Calculated properties

Task: estimate the r2SCAN result for Ac₃PaP₂N₈ [P3̄m1, trigonal].
Answer: field gradient Vzz (Pa) -18.7 ×10²¹ V/m², field gradient's asymmetry (Pa) 0.00, field gradient Vzz (P) -4.33 ×10²¹ V/m² and field gradient's asymmetry (P) 0.00

Q: What does r2SCAN+rVV10 give for CsAg2LaBr6 [C2/m]?
A: The field gradient Vzz (La) is -1.10 ×10²¹ V/m², the field gradient's asymmetry (La) is 0.69, the quadrupole coupling size (La) is 5.46 MHz and the highest NQR line (La) is 1.11 MHz.

Task: estimate the r2SCAN result for SrAu3Ga3 [Pmmn].
Answer: field gradient Vzz (Sr) -1.88 ×10²¹ V/m², field gradient's asymmetry (Sr) 0.18, quadrupole coupling size (Sr) 13.8 MHz and highest NQR line (Sr) 2.30 MHz

Task: estimate the r2SCAN result for Fe₆IrGe [R3̄m, rhombohedral].
Answer: field gradient Vzz (Ge) 0.93 ×10²¹ V/m², field gradient's asymmetry (Ge) 0.00, quadrupole coupling size (Ge) 4.42 MHz and highest NQR line (Ge) 0.737 MHz

Q: What does r2SCAN+U give for CaLa₃Fe₄O₁₂ [Pm, monoclinic]?
A: The field gradient Vzz (Ca) is -2.42 ×10²¹ V/m², the field gradient's asymmetry (Ca) is 0.03, the quadrupole coupling size (Ca) is 2.39 MHz and the highest NQR line (Ca) is 0.512 MHz.

Task: estimate the r2SCAN+rVV10 result for YSb₂ [Cmce, orthorhombic].
Answer: field gradient Vzz (Y) 2.14 ×10²¹ V/m² and field gradient's asymmetry (Y) 0.52

Task: estimate the r2SCAN result for Eu₂OCl₃ [C2/m, monoclinic].
Answer: field gradient Vzz (O) -2.01 ×10²¹ V/m², field gradient's asymmetry (O) 0.93, quadrupole coupling size (O) 1.24 MHz and highest NQR line (O) 0.332 MHz

Q: What does r2SCAN give for Li₄ZnN₃H₃ [Imm2, orthorhombic]?
A: The field gradient Vzz (Zn) is -3.68 ×10²¹ V/m², the field gradient's asymmetry (Zn) is 0.19, the quadrupole coupling size (Zn) is 10.9 MHz and the highest NQR line (Zn) is 3.23 MHz.